DFT results

With the study of a defect (r2SCAN, against HSE06's band edges), we obtain for Al_{i} in beta-NaFeO2-type ZnGeN2 an E_form (mid-gap Fermi level, growth conditions favoring the defect) of 5.44 eV and an interstitial formation energy at mid-gap (elemental reference) of 2.85 eV.